Simulation summary

Co6Cu2FeNi (Amm2), on the lattice of Co6Pd2FeNi
functional: PBEsol
avg. NN distance r_NN: 2.497 Å
Cu-site bond length averaged over the 12 nearest neighbours: 2.575 Å

monoclinic Zn3Cd2MgTe6 (Cm, no. 8), -2.25% biaxial (010) strain at constant perpendicular cell length
functional: r2SCAN
avg. NN distance r_NN: 2.651 Å
shortest Mg–X distance (X in the first shell): 2.704 Å
maximum first-shell Mg–neighbour separation r_max: 2.741 Å

monoclinic Pd8TeSe (C2, no. 5), +2% biaxial (001) strain at constant perpendicular cell length
functional: r2SCAN
avg. NN distance r_NN: 2.586 Å
shortest Se–X distance (X in the first shell): 2.429 Å
maximum first-shell Se–neighbour separation r_max: 2.667 Å

Ag2HgGeSe4 (Pmn21), on the lattice of Ag2HgSnSe4
functional: r2SCAN
avg. NN distance r_NN: 2.513 Å
Ge-site bond length averaged over the 4 nearest neighbours: 2.413 Å

cubic Pu4As3P (Pm-3m, no. 221), +1.5% biaxial (001) strain at constant perpendicular cell length
functional: PBEsol
avg. NN distance r_NN: 2.859 Å
shortest As–X distance (X in the first shell): 2.859 Å
maximum first-shell As–neighbour separation r_max: 2.902 Å

hexagonal Al3Co (P63/mmc, no. 194), +2.25% uniaxial deformation along [0001], cell otherwise fixed
functional: r2SCAN
avg. NN distance r_NN: 2.447 Å
shortest Al–X distance (X in the first shell): 2.376 Å
maximum first-shell Al–neighbour separation r_max: 2.717 Å

hexagonal SnY2C (P63/mmc, no. 194), -3.6% uniaxial deformation along [11-20], cell otherwise fixed
functional: r2SCAN
avg. NN distance r_NN: 2.661 Å
shortest Sn–X distance (X in the first shell): 3.302 Å
maximum first-shell Sn–neighbour separation r_max: 3.606 Å

monoclinic GaSb3S3Te3 (Pm, no. 6), -1.5% uniaxial deformation along [010], cell otherwise fixed
functional: r2SCAN+D3(BJ)
avg. NN distance r_NN: 2.678 Å
shortest Te–X distance (X in the first shell): 2.671 Å
maximum first-shell Te–neighbour separation r_max: 3.469 Å

monoclinic Co3Ru7Mo2 (Pm, no. 6), +2.25% [100]/[010] shear strain
functional: r2SCAN
avg. NN distance r_NN: 2.583 Å
shortest Mo–X distance (X in the first shell): 2.584 Å
maximum first-shell Mo–neighbour separation r_max: 2.711 Å

rhombohedral TaSnTiS6 (R3, no. 146), +1.6% biaxial (0001) strain at constant perpendicular cell length
functional: r2SCAN+D3(BJ)
avg. NN distance r_NN: 2.426 Å
shortest S–X distance (X in the first shell): 2.402 Å
maximum first-shell S–neighbour separation r_max: 2.631 Å

orthorhombic AlYBaO4 (Imma, no. 74), at the lattice parameters of BaScAlO4
functional: HSE06
avg. NN distance r_NN: 2.037 Å
Y-site bond length averaged over the 6 nearest neighbours: 2.226 Å

In2Ga4PSb5 (Cm), on the lattice of In2Al4PSb5
functional: r2SCAN
avg. NN distance r_NN: 2.601 Å
Ga-site bond length averaged over the 4 nearest neighbours: 2.658 Å